Simulation summary

| Crystal | Space group | Functional | Atomic volume [Å^3/atom] |
|---|---|---|---|
| PdCl₂ (palladous chloride) | Pnnm | DFT-PBE | 32.3 |
| V₄GeB₄C | R3m | DFT (r2SCAN) | 9.3 |
| Cs4AgBiSe | R3m | DFT (r2SCAN) | 50.8 |
| ZnYSi | P-6m2 | DFT (r2SCAN) | 19.6 |
| MoCrNa₂S₄ | P3m1 | r²SCANh | 18.4 |
| LaYCl6 | P-3 | DFT (r2SCAN) | 25.5 |
| LiGa4VO8 | C2/m | r²SCAN+U | 9.9 |
| Cd₂CuCsSe₃ | P4₂/mmc | hybrid DFT (HSE06) | 29.0 |